Computed values

compound  symmetry  theory  result  lab value
RbNaReBr₆  P3̄1c  HSE06  theoretical smallest direct gap 2.97 eV  -
LiCa₃Si₂N₅  C2/c  HSE06  theoretical smallest direct gap 3.66 eV; theoretical E_g^SOC 3.66 eV  -
Ti₂O(PO₄)₂·H₂O  P2₁  r2SCAN  theoretical smallest direct gap 3.44 eV  -
KFeZrSe₃  P2₁/m  HSE06  theoretical smallest direct gap 0.87 eV  -
Ca₇RhN₆  Ibam  HSE06  theoretical smallest direct gap 1.31 eV  -
CH₈BLiN₂O  C2/c  HSE06  theoretical smallest direct gap 7.20 eV; theoretical E_g^SOC 7.13 eV  -
LiCrF4  P21/c  HSE06  theoretical smallest direct gap 5.18 eV  -
AuAlTe₂  Cc  HSE06  theoretical smallest direct gap 1.50 eV; theoretical E_g^SOC 1.38 eV; theoretical smallest same-k valence-to-conduction gap with SOC 1.38 eV  -
AgSc(CO₃)₂  C2/c  HSE06  theoretical smallest direct gap 4.94 eV; theoretical E_g^SOC 4.91 eV  -
Ba4SnAs4  P42/nmc  HSE06  theoretical smallest direct gap 0.84 eV; theoretical E_g^SOC 0.77 eV; theoretical smallest same-k valence-to-conduction gap with SOC 0.77 eV  -
CsK₂CrF₆  P2₁/c  HSE06  theoretical smallest direct gap 6.01 eV  -
BaTi₄O₉  Pmmn  HSE06  theoretical smallest direct gap 4.68 eV; theoretical E_g^SOC 4.43 eV  band gap 3.7 eV